Formula, Space group, Functional, Remark, Result
ordered Mg₀.₅Cd₀.₅O, R3m, MVS, doubtful, directionally averaged hole effective mass (harmonic mean) 0.898 mₑ
BaSr3H4N4, Imm2, TASK, -, directionally averaged hole effective mass (harmonic mean) 1.132 mₑ
GaB₃Sb₃As, Pmm2, vdW-DF3-opt1, -, directionally averaged hole effective mass (harmonic mean) 0.181 mₑ
Ca₄Sr₂GeO₈, I4/mmm, r²SCAN+D3(BJ)-ATM, -, directionally averaged hole effective mass (harmonic mean) 1.133 mₑ
SnGeSi₂O₈, P2/m, r²SCAN+rVV10, -, directionally averaged hole effective mass (harmonic mean) 1.319 mₑ
K₃HCl₂, P3̄m1, GAM, -, directionally averaged hole effective mass (harmonic mean) 4.939 mₑ; isotropic shear modulus μ (Hill approximation) 9.09 GPa; isotropic Young's modulus in the Voigt–Reuss–Hill (VRH) scheme 22.97 GPa; single-crystal elastic constant C11 26.65 GPa; single-crystal elastic constant C12 10.72 GPa
Bi₂MgF₁₂, P1̄, r²SCAN+rVV10, doubtful, directionally averaged hole effective mass (harmonic mean) 4.210 mₑ
Al₂In₃P₄Sb, Imm2, r²SCAN, doubtful, directionally averaged hole effective mass (harmonic mean) 0.376 mₑ
WSnK₂O₆, Fm3̄m, GGA-PBEsol, doubtful, directionally averaged hole effective mass (harmonic mean) 1.400 mₑ
Zn₂CdMgTe₄, P4̄m2, mTASK, -, directionally averaged hole effective mass (harmonic mean) 0.361 mₑ
SnAl₄SiSe₂, I4̄, GGA-PBEsol, -, directionally averaged hole effective mass (harmonic mean) 0.473 mₑ; isotropic shear modulus μ (Hill approximation) 27.28 GPa; isotropic Young's modulus in the Voigt–Reuss–Hill (VRH) scheme 70.46 GPa; maximum zone-centre vibrational frequency of the computational cell 423.3 cm⁻¹; enthalpy of mixing ΔH_mix from the I4̄2d end members Al₂SiSe and Al₂SnSe 10.32 meV per atom; Voigt-Reuss-Hill Poisson ratio ν_VRH 0.291
ZnCuAgSiSe₄, I4̄, GGA-PBEsol, doubtful, directionally averaged hole effective mass (harmonic mean) 0.239 mₑ